DFT results

Compound  Space group  Case  expt.  Theory  Remark  Electron effective mass m* [mₑ]
Na₂PdC₂  P3̄m1, No. 164  -  -  rSCAN  -  0.23
ordered In₀.₅Sc₀.₅N  R3m, No. 160  -  -  DFT (PBE)  -  0.21
ordered Ga₀.₇₅Al₀.₂₅As  Amm2, No. 38  at 1.5 GPa  -  DFT (PBEsol)  -  0.05
Pb2HfTiO6  P4/mmm  -  -  DFT (PBEsol)  doubtful  0.75
ordered Ge₀.₅Si₀.₅O₂  C2, No. 5  +1.5% uniaxial strain along [100]  -  DFT (PBEsol)  -  0.59
KBiHf₂S₆  P4/mmm, No. 123  -  -  LAK  -  0.37
Y6ScInN8  C2/m  -  -  r2SCAN meta-GGA  -  0.29
ordered Si₀.₅Ge₀.₅  P3̄m1, No. 164  -  -  DFT (PBE)  -  0.22
ZnSnS₃  P3m1, No. 156  started as P3m1  -  revPBE+D3  -  0.42
ZrHfO4  P2/c  -  -  r2SCAN meta-GGA  -  0.65
Cu₂InGaO₄  C2/m, No. 12  +2% uniaxial strain along [001]  -  r2SCAN meta-GGA  -  0.48
27R-carborundum  R3m, No. 160  -1.6% uniaxial strain along [1-100]  unstrained SiC (phase not stated): electron mass = 0.6 m_e  GFN1-xTB (tight binding)  -  0.57
Cd₂HgS₂Se  P3m1, No. 156  -  -  GLLB-SC  -  0.07
MgCdSnGeO₆  R3, No. 146  +1.5% biaxial strain in the (0001) plane  -  optB88-vdW  -  0.23
SnSi5C6  P3m1  -1.2% biaxial strain in the (0001) plane  -  PBE+D3  -  0.49
KAuF₄ (potassium tetrafluoroaurate(III))  I4/mcm, No. 140  -  -  DFT (PBE)  -  3.32
CuSe₂NbO₇  Cmcm, No. 63  -  -  PBE+D3(BJ)  doubtful: the gap is so narrow that the bands may be inverted  1.00
K₂CuBiBr₆  Fm3̄m, No. 225  at 4 GPa  -  GLLB-SC  -  0.28
SiO₂ (silicon dioxide)  P6₂22, No. 180  -  SiO2 (amorphous): electron mass = 0.5 m_e (film, tunnelling effective mass, thermally grown thin oxide, Fowler-Nordheim tunnelling)  rSCAN  -  0.52
Sc₂GeSiO₇  Cm, No. 8  -  -  DFT (PBE)  -  2.37
In₂AlN₃  P3̄m1, No. 164  +1.2% uniaxial strain along [11-20]  -  DFT (PBEsol)  -  0.13
Sn₂WSiO₈  R3m, No. 160  at 1 GPa  -  DFT (PBEsol)  -  0.68
Mg₂Zn₂S₃Se  P3m1, No. 156  +0.8% biaxial strain in the (10-10) plane  -  BLYP+D3  -  0.20
ordered Al₀.₂₅Ga₀.₇₅P  P4̄3m, No. 215  -2.4% biaxial strain in the (001) plane  -  DFT (PBE)  -  0.32
Mg₅HgSTe₂Se₃  Cm, No. 8  +2.4% biaxial strain in the (100) plane  -  DFT (PBEsol)  -  0.15
CsKGe₂Br₆  Pm, No. 6  -  -  DFT (PBEsol)  -  0.53
GeSiN₂O  Cc, No. 9  -  -  DFT-LDA  -  0.47
Ga₂O₃ (gallia)  P3₁21, No. 152  -  Ga2O3 (β, C2/m): electron mass = 0.28 m_e (isotropic average, n-type, optical Hall effect)  vdW-DF-C09  -  0.27
Sc₅In₂GaN₈  Cm, No. 8  +1.5% uniaxial strain along [100]  -  DFT (PBEsol)  -  0.42
BaSrTi₂O₆ (BST 50/50)  P4/mmm, No. 123  -2.4% uniaxial strain along [110], other dimensions held  -  DFT (PBEsol)  -  0.54
BaPbW₂O₈  I4̄, No. 82  -  -  DFT (PBE)  -  1.17
Y₆ScGaN₈  C2/m, No. 12  -  -  DFT (PBEsol)  doubtful: the gap is so narrow that the bands may be inverted  0.19